Within RPBE at r2SCAN's lattice, S on O's site next to interstitial H in wurtzite ZnO in P63mc (charge +1, Cs symmetry, local vibrational mode: the 3rd highest of 4 found about its light atoms, a bend or wag of H across its bond to O) (remark: further local modes may be missing) is found to have a harmonic vibrational frequency of 752 cm^-1.